Crystal & Space group & Case & Functional & Remark & Formation energy [eV per atom] & experimental value \\
\hline
C40 NbSi2 & P6422 & - & PBE & doubtful: it includes the strain energy of another functional's geometry & -0.56 & formation enthalpy = -138.1 kJ/mol (hexagonal, 298 K) \\
CaHgF$_{4}$ & No. 65 & - & PET-MAD-S 1.6 (machine-learned potential) & - & -2.87 & - \\
VWGe$_{2}$Si$_{2}$ & No. 65 & - & PET-OMat-S (machine-learned potential) & - & -0.18 & - \\
Pd$_{3}$RuPt$_{2}$Si$_{3}$ & No. 38 & - & PBE & doubtful: it includes the strain energy of another functional's geometry & -0.60 & - \\
alpha-stannous selenide & - & freestanding sheet, 1 layer thick & PET-OMAD-S (machine-learned potential) & doubtful: it includes the strain energy of another functional's geometry & -0.35 & - \\
FeB-type YNi & - & - & PBE & - & -0.45 & - \\
Mo$_{3}$WS$_{4}$Se$_{4}$ & No. 160 & freestanding sheet, 1 layer thick & r²SCAN+D3(BJ) & - & -0.78 & - \\
Ba3Sr3Pb2O2 & P-4m2 & - & PBEsol+D3(BJ) & doubtful: it includes the strain energy of another functional's geometry & -1.63 & - \\
BiInSb2Te6 & Cm & - & LDA & doubtful: it includes the strain energy of another functional's geometry & -0.18 & - \\
InGaSSe & R3m & - & PBE+D3(BJ) & - & -0.58 & - \\
Sn2Ge2SSe3 & Pm & - & rev-vdW-DF2 & - & -0.39 & - \\
GaAl$_{2}$N$_{3}$ & No. 36 & - & PBEsol & - & -1.22 & - \\
LaPtGa & P-62m & - & PET-MAD-S 1.6 (machine-learned potential) & - & -1.09 & - \\
In$_{2}$PSb & No. 160 & - & PET-OMat-S (machine-learned potential) & - & -0.12 & - \\
SnSi$_{3}$S$_{8}$ & No. 5 & - & PBEsol & doubtful: it includes the strain energy of another functional's geometry & -0.57 & - \\
In2GaAlN4 & P3m1 & - & optB88-vdW & doubtful: it includes the strain energy of another functional's geometry & -0.51 & - \\
ZnGeAsP & No. 24 & - & PBE & - & -0.19 & - \\
Pd$_{2}$AuSn$_{2}$ & No. 156 & - & PET-MAD-S 1.6 (machine-learned potential) & - & -0.35 & - \\
In$_{3}$Ga$_{4}$P$_{2}$As$_{5}$ & No. 160 & - & PET-OMAD-S (machine-learned potential) & - & -0.25 & - \\
GaAlO$_{3}$ & No. 155 & - & PBEsol & doubtful: it includes the strain energy of another functional's geometry & -2.47 & - \\
Ge$_{3}$Sb$_{6}$Se$_{2}$STe$_{9}$ & - & freestanding sheet & LDA & doubtful: it includes the strain energy of another functional's geometry & -0.12 & - \\
Hf3S4Se2 & C2/m & sheet, 1 layer & PET-MAD-S 1.6+D3(BJ) (machine-learned potential) & - & -1.70 & - \\
Mg2SnBr6 & C2/m & sheet, 1 layer & PBE+D3(BJ) & - & -1.41 & - \\
TiCrH & No. 38 & - & PBEsol & doubtful: it includes the strain energy of another functional's geometry & -0.11 & - \\